Computed values

Cmcm Y3Ge4(001) on Im-3m W(110) was studied in r²SCAN+rVV10, where its work of separation equals 3.48 J/m², its shortest distance across equals 2.60 Å and its contact potential equals -0.927 eV.

Within r²SCAN+rVV10, hexagonal LaGa2(0001)/fcc Cu(100), lattice match 4 is found to have a work of separation of 2.78 J/m², a shortest distance across of 2.42 Å and a contact potential of -0.202 eV.